orthorhombic Cd2 Hg1 S2 Se1 [Cmc21, no. 36]
functional: r2SCAN+rVV10
calculated electronic band gap: 0.81 eV

hexagonal As3 B1 Nb4 [P63/mmc, no. 194], (10-10) face
functional: DFT-PBEsol
work function Φ: 4.51 eV